Calculated properties

[r2SCAN] fluorite CaF2, O-for-F substitution, substitution level 1/32: substitutional energy = 4.96 eV